DFT results

r2SCAN gives Zn2Au5Sr (Immm) a states at Fermi level with spin-orbit coupling of 0.35 per eV per atom.